DFT results

* rhombohedral KLuO₂ (11-20) surface [R-3m], t_film = 6.7 Å: r2SCAN meta-GGA surface energy 1.2 J/m2
* monoclinic Ti₂Fe₃Pt₄ (001) surface [C2/m], t_film = 23.0 Å: HISS (remark: doubtful: it includes the strain energy of another functional's geometry) surface energy 1.8 J/m2
* RuPSe [P21/c], (010) surface, 5.9 Å film: r2SCAN meta-GGA surface energy 1.2 J/m2
* tetragonal Zr₅Cu₂Al (100) surface [I4/mmm], t_film = 6.4 Å: HSE06 hybrid DFT (remark: doubtful: it includes the strain energy of another functional's geometry) surface energy 1.7 J/m2
* SrCa8Pd6 [R-3], (0001) surface, 12.0 Å film: HSE06 hybrid DFT (remark: doubtful: it includes the strain energy of another functional's geometry) surface energy 0.5 J/m2
* trigonal KCrS₂ (10-10) surface [P-3m1], t_film = 12.4 Å: WC+U (remark: doubtful: it includes the strain energy of another functional's geometry) surface energy 0.5 J/m2
* Hf6NiSe2 [P-62m], (10-10) surface, 6.3 Å film: DFT (PBEsol) surface energy 1.5 J/m2
* tetragonal SrNi₂Si₂ (101) surface [I4/mmm], t_film = 3.7 Å: r2SCAN meta-GGA surface energy 1.3 J/m2
* orthorhombic Cd₃SSeTe (100) surface [Imm2], t_film = 8.7 Å: WC (remark: doubtful: it includes the strain energy of another functional's geometry) surface energy 0.3 J/m2
* trigonal CdZn₂Se₂Te (11-20) surface [P3m1], t_film = 8.4 Å: SCAN+rVV10 (remark: doubtful: it includes the strain energy of another functional's geometry) surface energy 0.4 J/m2
* tetragonal RhNi₄Cu₄ (110) surface [I4/mmm], t_film = 10.7 Å: r2SCAN meta-GGA surface energy 2.0 J/m2
* La2IrPd [P4/mmm], (110) surface, 5.0 Å film: BLYP (remark: doubtful: it includes the strain energy of another functional's geometry) surface energy 0.6 J/m2
* Sc4RhPt2Zn [R-3m], (10-10) surface, 6.6 Å film: DFT (PBEsol) surface energy 1.6 J/m2
* tetragonal NbN (110) surface [I4₁md], t_film = 7.1 Å: r2SCAN meta-GGA surface energy 3.0 J/m2
* orthorhombic YGe (100) surface [Pnma], t_film = 11.8 Å: HSEsol (remark: doubtful: it includes the strain energy of another functional's geometry) surface energy 1.7 J/m2
* Cs2NpBr6 [Fm-3m], (111) surface, 6.3 Å film: DFT (PBEsol) (remark: doubtful: the run may have ended in a false, metastable or unconverged electronic or spin state) surface energy 0.0 J/m2
* Cd2P3I [C2/c], (010) surface, 9.3 Å film: r2SCAN meta-GGA surface energy 0.8 J/m2
* tetragonal LiAgSO₄ (100) surface [I-4], t_film = 10.1 Å: MACE-MPA-0 (machine-learned potential) surface energy 0.3 J/m2
* monoclinic SrCuMnTe₃ (010) surface [P2₁/m], t_film = 8.3 Å: HISS (remark: doubtful: it includes the strain energy of another functional's geometry) surface energy 0.3 J/m2
* tetragonal SnS₂ (110) surface [I-42d], t_film = 8.1 Å: MS0 surface energy 0.6 J/m2
* NbAu4 [I4/m], (100) surface, 9.6 Å film: r2SCAN meta-GGA surface energy 1.6 J/m2
* BaAuSbTe3 [P21/m], (010) surface, 4.4 Å film: DFT (PBEsol) surface energy 0.3 J/m2
* tetragonal Ru₃Pt₅ (110) surface [P4/mmm], t_film = 5.8 Å: DFT-LDA (remark: doubtful: it includes the strain energy of another functional's geometry) surface energy 3.0 J/m2
* tetragonal SmNi₂Ge₂ (100) surface [I4/mmm], t_film = 4.1 Å: HSE12 (remark: doubtful: it includes the strain energy of another functional's geometry) surface energy 1.2 J/m2
* hexagonal Sc₃PtGa₅ (10-10) surface [P-62m], t_film = 5.7 Å: HSEsol (remark: doubtful: it includes the strain energy of another functional's geometry) surface energy 1.8 J/m2
* trigonal CuGaTe₂ (11-20) surface [P3m1], t_film = 4.2 Å: r2SCAN meta-GGA surface energy 0.2 J/m2
* monoclinic Na₄GaI₅ (100) surface [C2/m], t_film = 13.1 Å: PET-OMat-S (machine-learned potential) surface energy 0.2 J/m2
* orthorhombic TiV₅ (100) surface [Cmmm], t_film = 4.3 Å: DFT (PBEsol) surface energy 2.5 J/m2
* tetragonal Ti₄MoN₄ (101) surface [I4/m], t_film = 10.7 Å: HISS (remark: doubtful: it includes the strain energy of another functional's geometry) surface energy 2.8 J/m2
* tetragonal KMnTe₂ (100) surface [I-4m2], t_film = 8.5 Å: r2SCAN meta-GGA surface energy 0.3 J/m2
* orthorhombic Ge₉C (100) surface [Imm2], t_film = 5.8 Å: DFT (PBEsol) surface energy 0.9 J/m2
* orthorhombic BaAu (100) surface [Pnma], t_film = 8.3 Å: HSE06 hybrid DFT (remark: doubtful: it includes the strain energy of another functional's geometry) surface energy 0.5 J/m2